Simulation summary

According to r2SCAN+D3(BJ)-ATM, cubic SrTiO$_3$ (space group Pm$\bar{3}$m, cubic) (+1.12% [110]/[001] shear strain) has a ΔE vs. the undeformed cell of 0.575 meV per atom and a shear stress σ$_s$ of 1.382 GPa.